Computed values

tetragonal CaMgN4Ta2 (I-4m2), -2.25% biaxial strain in the (001) plane by PET-OMat-S (machine-learned potential) => strain energy per atom 21.54 meV per atom, mean biaxial stress (tension positive) -14.62 GPa
hexagonal BrCo2P (P-6m2), -1% biaxial strain in the (0001) plane by GGA-PBE (remark: doubtful) => mean density of states in a window of roughly ±0.2 eV centred on EF 0.463 states/eV per atom
trigonal ordered MoS1.5Te0.5 (P3m1), +1% uniaxial strain along [11-20] by DFT-LDA => strain energy per atom 1.162 meV per atom, σ_uniaxial (tensile > 0) 1.960 GPa
trigonal ordered In0.25Ga0.25Al0.5P (P3m1), P3m1 order with 10% unlike pairs by MACE-MPA-0 (machine-learned potential) => energy measured from that of the P3m1 ordering with an unlike-pair fraction of 40% 1.066 meV per atom
rhombohedral CoFe2Ni (R3m) by PET-OMat-S (machine-learned potential) => lowest ω_opt(Γ) (< 0 if imaginary) 57.08 cm⁻¹
trigonal Bi2Hg3 (P-3m1) by PET-OMAD-S (machine-learned potential) (remark: doubtful: it relaxed to a cell whose proportions differ from the given one's by over 8%) => arithmetic mean of the Voigt and Reuss shear moduli 5.16 GPa, VRH Young's modulus 14.71 GPa, c11 43.47 GPa, c12 35.18 GPa, c13 30.97 GPa, c33 31.43 GPa
trigonal ordered Hf0.5Ti0.5SeTe (P3m1), -1.5% biaxial strain in the (0001) plane by r2SCAN+D3(BJ) => a-axis length 3.702 Å, unit cell dimension c 12.97 Å, density 6.901 g/cm^3, mean NN distance 2.665 Å, minimum first-shell distance around Se 2.543 Å, d_max from Se to its first coordination shell 2.629 Å
Zn4GeSiO8 (P3m1) by GGA-PBEsol => CBM effective mass 0.28 m0
tetragonal ordered W0.875Mo0.125 (P-4m2) by GGA-PBE => mean density of states in a window of roughly ±0.2 eV centred on EF 0.329 states/eV per atom
Pt2Mo-type VNi2 (Immm) by LAK (remark: doubtful: it includes the strain energy of another functional's geometry) => enthalpy of formation -0.13 eV atom⁻¹
cubic NV (Fm-3m) by GGA-PBE => total density of states (TDOS) at EF 0.838 states/eV per atom, mean carrier speed at the Fermi energy 4.644 10⁵ m/s
monoclinic ClNaO3 (P21/m) by PBEsol+D3(BJ) (remark: doubtful) => directional harmonic mean hole mass ⟨1/mh*⟩⁻¹ 2.777 m0